Cs₂KMoCl₆ (cesium potassium molybdenum chloride) [Fm3̄m, no. 225] was studied in HSE06, where its direction-averaged hole mass mh (harmonic mean) equals 3.598 m_e and its maximum atom-resolved spin moment equals 2.534 μB.

The neutral F interstitial (Fᵢ) in ordered Sn₀.₁₈₇₅Ge₀.₇₅Si₀.₀₆₂₅ [P3m1, no. 156] (48-atom cell) was studied in r²SCAN+D3(BJ)-ATM (remark: doubtful), where its total magnetic moment per cell equals 0.363 μB and its maximum atom-resolved spin moment equals 0.033 μB.

Within PBEsol+DMFT, Mn₈Si (manganese silicide) [I4/mmm, no. 139] is found to have a calculated bandgap energy of 0.00 eV.

Mg₂CoCu₃O₆ (magnesium cobalt copper oxide) [Pm, no. 6] was studied in PBEsol, where its net spin moment equals 0.13 Bohr magnetons per atom.

Within SOGGA, Sr₂NiRu₃Ge₄ (strontium nickel ruthenium germanide) [C222, no. 21] (remark: doubtful: the cell and its end members may not have kept one structure) is found to have a mixing energy relative to SrRu₂Ge₂ and SrNi₂Ge₂ in the I4/mmm structure of -10.20 meV/atom.

A (001)-oriented surface of Cr-Ir compound CrIr₂ [Cmcm, no. 63] (4.2 Å film) was studied in HSE06 (remark: doubtful: it includes the strain energy of another functional's geometry), where its specific surface energy equals 2.76 J/m^2.

the Ta-Nb-Ir compound Ta₂Nb₂Ir₅ [Immm, no. 71] was studied in rVV10, where its calculated bandgap energy equals 0.00 eV.

Within HSE06, a neutral native Y interstitial (Yᵢ) in Y-Hf-Ni compound YHfNi [P4/nmm, no. 129] (24-atom cell, from the pure elements) (remark: doubtful: it includes the strain energy of another functional's geometry) is found to have an energy of formation of 2.36 eV.

A (110)-oriented surface of V-Pt-Zn compound V₂Pt₃Zn [P4/mmm, no. 123] (3.8 Å film) was studied in r2SCAN, where its specific surface energy equals 2.33 J/m^2.

the K₂PbSeTe(010) surface [P2₁/m, no. 11] (9.0 Å film) was studied in HSE06, where its conduction band minimum below the vacuum level equals 1.72 eV.

Within LDA, a (101̄0)-oriented surface of Mg₃PtAl₃Ge₂ (magnesium platinum aluminum germanide) [P6̄2m, no. 189] (11.7 Å film) is found to have a calculated bandgap energy of 0.00 eV.

Within HSE12+SOC, the (11-20) surface of CsHgBiF6 [P312] (6.2 Å film) is found to have a conduction band minimum below the vacuum level of 2.42 eV.